Computed values

When the N_P-v_P complex in zinc-blende GaP (ground-state configuration in each charge state) is calculated with r2SCAN meta-GGA (remark: not checked against measurements), the defect relaxation volume in charge state +3 at E_F = E_VBM is -0.3 Å³, the relaxation volume in charge state +3 with the Fermi level at the conduction band minimum is -9.4 Å³, the minimum dE_f/dε over defect orientations for biaxial tensile strain in the (001) plane, q = +3, E_F at the VBM is -44 meV/%, the (dE_f/dε_∥)_max over orientations, (001) biaxial strain, tension positive, q = +3, E_F = E_VBM is 24 meV/%, the minimum ∂E_form/∂ε over orientations, uniaxial tension along [110] with lateral relaxation, charge state +3, Fermi level at E_v is -46 meV/% and the max. dE_f/dε over orientations (uniaxial stress ∥ [110], tensile ε > 0, q = +3, E_F = E_VBM) is 16 meV/%. When Cl bound to the Al vacancy in AuAl2 in Fm-3m (Cl coordination: 4 Au + 6 Al, incl. E_f of the Al vacancy, μ_Cl from Cl2(g), μ_Al from elemental Al) is calculated with RPBE on rescaled r2SCAN geometries (remark: not checked against measurements), the energy of solution ΔE_sol (ZPE not included) is 1.98 eV and the heat of solution with the ZPE correction calculated in r2SCAN is 1.99 eV.